Computed values

crystal & space group & system & method & remark & result \\
\hline
cassiterite (SnO2) & - & point defect In_Sn, charge 0, spin 1/2, about Cs symmetry, nucleus: In with 6 O at 2.09 to 2.29 Å, part of the defect, 2.29 Å from the atom with the most spin & DD-PBE0 on HSE06 geometries & - & ¹¹⁵In nuclear quadrupole coupling constant 158 MHz; spin density integrated over the atom's Voronoi cell -0.004 electrons \\
fluorinated monoclinic HfO2(001) surface with 7.6 bridging F atoms per nm² & - & F atom (bonded to Hf of the surface) of reacted MoF6 (split into F5Mo (on Hf and O) and F (on Hf)), surface concentration Γ = 0.95 nm⁻² & r2SCAN ΔSCF on r2SCAN+rVV10 geometries & its lab check passed, but had no case like this; one of several forms of this termination; the surface is metastable, as it has a lower form; other products may be lower & F 1s BE (vs. E_vac of the adsorbate-free surface, one-point calibration to experiment) 689.92 eV \\
rhombohedral AlLaO3 & R-3c, No. 167 & point defect Ni_Al, lowest-energy structure taken separately for each charge & hybrid DFT (HSE06) & rough, as the host's stress is far from linear; the supercell may bias an open shell's anisotropy; not checked against measurements & E_f(strained) − E_f(unstrained) for q = -1 at EF = E_VBM, hydrostatic ΔV/V0 = -1.5% 141 meV; E_f(strained) − E_f(unstrained) for q = -1 at EF = E_VBM, hydrostatic ΔV/V0 = +1.5% -138 meV; formation enthalpy change of the defect in charge state -1 with +2% equibiaxial strain in the (001) plane, Fermi energy at the valence-band edge -422 meV; ΔE_form (-1% strain, uniaxial stress ∥ [100], q = -1, EF at VBM, most stable orientation) -53 meV; ΔE_form (+1% strain, uniaxial stress ∥ [100], q = -1, EF at VBM, most stable orientation) -75 meV \\
diamond-cubic Ge & Fd-3m, No. 227 & nearest-neighbor H_i–V_Ge pair, at the measured lattice, charge -2, spin 1/2, about Cs symmetry, nucleus: Ge with 4 Ge at 2.46 to 2.54 Å, 2.54 Å from the atom with the most spin, mean of 2 alike & hybrid DFT (HSE06) & probably depends on the cell's size; sensitive to the k-mesh; the isotropic part lacks core polarization & a_iso(⁷³Ge) -26.3 MHz; ⁷³Ge dipolar hyperfine constant T (A∥ = a_iso + 2T) -3.47 MHz \\